{"formula": "HfO₂, tetragonal, S.G. P42/nmc, 6.25% of cation sites occupied by Si", "case": "epitaxially strained to the (111) plane of the polar phase at +1% biaxial strain, in its own lowest-energy orientation, single Hf₃₀Si₂O₆₄ SQS", "xc": "r2SCAN+rVV10", "remark": "the tetragonal cell is distorted, and is tetragonal only on average", "mean Bader charge of Si [e]": 3.31, "mean Bader charge of Hf [e]": 2.73, "mean Bader charge of O [e]": -1.39}